{"compound": "gaseous Bi(NMe2)", "method": "ωB97M(2)//PBE0-D3(BJ)", "remark": "a ground state's spin is unsure", "broken-symmetry singlet–triplet energy difference, E(BS singlet) − E(triplet) [kJ mol⁻¹]": 11.6}
{"compound": "gaseous MoOBr2", "method": "ωB97M-V//PBE0-D3(BJ)", "energy of the broken-symmetry singlet relative to the triplet [kJ/mol]": 26.4}
{"compound": "gaseous NiCl2(NCMe)", "system": "NCMe: acetonitrile", "method": "PBE0-D3(BJ)", "broken-symmetry singlet–triplet energy difference, E(BS singlet) − E(triplet) [kJ mol⁻¹]": 46.8}
{"compound": "gaseous MoOCl2", "method": "ωB97M-V//PBE0-D3(BJ)", "energy of the broken-symmetry singlet relative to the triplet [kJ/mol]": 25.7}
{"compound": "gaseous [V(vinyl)4]2", "method": "PBE0-D3(BJ)", "remark": "a ground state's spin is unsure; a species has a lower, rearranged form", "broken-symmetry singlet–triplet energy difference, E(BS singlet) − E(triplet) [kJ mol⁻¹]": 1.6}
{"compound": "gaseous [Mo(OEt)5]2", "method": "PBE0-D3(BJ)", "remark": "a ground state's spin is unsure", "broken-symmetry singlet–triplet energy difference, E(BS singlet) − E(triplet) [kJ mol⁻¹]": -0.8}